compound  space group  case  method  remark  result
N replacing O near the interface of an amorphous HfO2 layer on amorphous InGaZn4O7  -  a-InGaZn4O7 side, 2.9 Å from interface 2, local coordination 1 Ga + 3 Zn  HSE06  one site in one model; a metastable level; the glass itself may hold the carrier; includes a wider rearrangement of the stack; not converged with the cell's size; its depth differs with its charge; this method missed its lab check  trap energy E_T − E_V for the +1/0 transition, with respect to the a-HfO2 valence band 2.37 eV; thermodynamic transition level (+1/0), energy below the conduction band minimum of amorphous HfO2 3.18 eV
gas-phase dissociation Fe(CO)3(NCMe)⁻ (rearranged) → Fe(CO)3⁻ + MeCN  -  NCMe: acetonitrile  ωB97M-V//ωB97X-D3(BJ)  not checked against measurements; the ion may have a lower form; a ground state's spin is unsure  dissociation energy at 0 K 1.26 eV
diamond-cubic Ge  Fd-3m  copper substitutional (Cu_{Ge}), at the measured lattice, charge 0, spin 1/2, about Cs symmetry, nucleus: Ge with 1 Cu at 2.30 Å and 3 Ge at 2.45 Å, 2.3 Å from the atom with the most spin  DD-PBE0 on HSE06 geometries  probably depends on the cell's size; sensitive to the k-mesh; rough, as it's sensitive to the k-mesh; the isotropic part lacks core polarization  ⁷³Ge Fermi contact hyperfine interaction 3.54 MHz; anisotropic ⁷³Ge hyperfine coupling constant b (A∥ = a + 2b) 0.19 MHz
α-cristobalite SiO2(101) with 4.9 single silanols per nm²  -  reaction O-GaMe2* + tBuOH → O-GaMe(OtBu)* + CH4 (co-reactant's ligand exchange; following O-H* + GaMe3 → O-GaMe2* + CH4; the grafted Ga is bonded to one O and one OH of the surface), 1.63 nm² cell  RPBE//r2SCAN+rVV10  not checked against measurements  reactant adsorption energy (negative if bound) -0.22 eV; final-state energy with the by-product desorbed, referenced to the isolated reactants -0.59 eV; reaction energy from separated reactants to separated products at the most favorable site found -0.78 eV; energy change on going from infinitely separated reactants to surface-bound products, before any desorb -0.41 eV; volatile by-product desorption energy -0.18 eV
wurtzite AlN  P63mc  Hf on Al's site next to interstitial H, charge +1, spin 1/2, about Cs symmetry, nucleus: Hf with 5 N at 2.03 to 2.92 Å and 1 H at 2.08 Å, part of the defect, 2.08 Å from the atom with the most spin  r2SCAN on HSE06 geometries  this charge is never the stable one; the isotropic part lacks core polarization  isotropic component of the ¹⁷⁷Hf hyperfine tensor -16.7 MHz; dipolar ¹⁷⁷Hf hyperfine coupling constant T (A∥ = a_iso + 2T) 11.5 MHz
hydroxylated α-Al2O3(0001) with 15.3 bridging OH per nm²  -  reaction O-H* + AlMeCl2 → O-AlCl2* + CH4 (first ligand exchange), slab area 1.37 nm² per cell  r2SCAN+rVV10  -  ZPE(TS) − ZPE(adsorbed reactants) -0.13 eV; ΔZPE (separated reactants → transition state) -0.07 eV; vibrational zero-point contribution to the adsorption energy ΔE_ads in the pre-reaction complex 0.07 eV; ΔE_ZPE of reaction, separated products minus separated reactants -0.01 eV
amorphous In-Ga-Zn oxide (In:Ga:Zn = 10:1:1)  -  O atom (bonded to 3 In; 2.80 Å from the defect) at an O vacancy holding two H (charge 0; as two H on metals; the missing O was bonded to 2 Ga and 1 Zn; nearest metals Ga at 1.6 Å, Ga at 2.1 Å, Zn at 2.1 Å, Ga at 3.2 Å and In at 3.5 Å)  r2SCAN  not checked against measurements; a learned potential made the glass; includes a lasting rearrangement of the glass; with the core hole its sign may differ  initial-state oxygen 1s core-electron binding energy minus its mean value in the film without defects -0.37 eV; initial-state O 1s core-level shift (CLS) from the same atom's binding energy in the pristine structure 0.20 eV
outward diffusion of H at the Mo(111) surface  -  the most weakly bound atom of an adsorbed layer of 9.7 H atoms/nm² (5 per cell), with the others left on the surface, from its most stable site 2.15 to 4.3 Å deep to that up to 2.15 Å deep, no tunneling  r2SCAN+rVV10 + harmonic transition-state theory on rescaled rev-vdW-DF2 geometries and vibrations  not checked against measurements  rate constant at 200 °C expressed as log₁₀(k/s⁻¹) 11.5; rate constant at 300 °C expressed as log₁₀(k/s⁻¹) 11.8; rate constant at 400 °C expressed as log₁₀(k/s⁻¹) 12.1